Computed values

compound	symmetry	case	method	remark	result
beta-Ge3N4	P63/m	(0001) surface, 4.6 Å film	PBE0@PBE	-	calculated electronic band gap 2.18 eV
Hf$_4$CN$_3$	Pm$\bar{3}$m	-	PET-MAD-S 1.6 (machine-learned potential)	-	formation enthalpy -1.76 eV atom⁻¹
AuCu$_2$Ni	P2/m	point defect Li$_{Au}$, 12.5% Li doping	PBE	-	D(E) averaged from about 0.4 eV below to about 0.4 eV above E$_F$ 0.585 states/eV per atom
TiSSe	P-6m2	-	PBE+D3(BJ)	-	D(E) averaged from about 0.4 eV below to about 0.4 eV above E$_F$ 0.448 states/eV per atom
NaK$_3$S$_2$O$_8$	P$\bar{3}$m1	-	r2SCAN	doubtful: it includes the strain energy of another functional's geometry	formation enthalpy -2.07 eV atom⁻¹
W$_4$S$_7$Te	Cm	2D sheet, 2L	HSE06@PBE	-	calculated electronic band gap 1.55 eV
SnGe(0001) surface	P$\bar{6}$m2	14.1 Å film with H-terminated surfaces	WC	-	D(E) averaged from about 0.2 eV below to about 0.2 eV above E$_F$ 0.024 states/eV per atom
GeSi5N8	Pm	Al substituting for Si (site 1 of 5), 20% Al	HSE06	-	calculated widest DOS gap near the Fermi level E$_F$ 4.425 eV; calculated E$_{gap}$ (HOMO-LUMO) 0.000 eV
HgCaF$_4$(100) surface	Cmmm	10.9 Å thick layer	PBEsol	-	E$_{vac}$ − E$_{VBM}$ 7.83 eV
Al$_2$AsP	P$\bar{4}$m2	-	GW (G0W0@PBE)	-	calculated electronic band gap 1.84 eV
W$_3$TaS$_8$	P$\bar{6}$m2	point defect Sb$_{S}$ (site 1 of 4), 4.17% Sb doping	PBE+D3(BJ)	-	unit-cell parameter a 3.197 Å; c-axis lattice parameter 24.26 Å; average bond length at the dopant site (3 nearest neighbors) 2.791 Å; volumetric strain based on volume per atom 0.945 %
HfZrO$_4$ (HZO)	P2$_1$	(100) surface, 5.1 Å thick layer	WC	doubtful: it includes the strain energy of another functional's geometry	surface energy per unit area 1.59 J/m^2